1. rhombohedral indium gallium tungsten oxide In₃Ga₃WO₁₂ (space group R3), +2% equibiaxial strain in (0001), other strain components zero: GGA-PBE E_strained − E_unstrained 6.665 meV per atom, mean in-plane normal stress in the tension-positive convention 4.574 GPa
2. L12 PdCu3 (space group Pm-3m), -1% biaxial strain in the (111) plane: WC average DOS within approximately ±0.2 eV of the Fermi level 0.372 states/eV per atom, average band velocity magnitude at E_F 6.351 10⁵ m/s, E_strained − E_unstrained 2.944 meV per atom, mean in-plane normal stress in the tension-positive convention -3.225 GPa
3. Ni4AuCuSn2 (space group R-3m), +4.5% biaxial strain in the (0001) plane: PW91 average DOS within approximately ±0.2 eV of the Fermi level 0.552 states/eV per atom
4. orthorhombic mercury indium gallium sulfide HgInGaS₄ (space group Aem2): PBE0@PBE calculated smallest direct gap 2.522 eV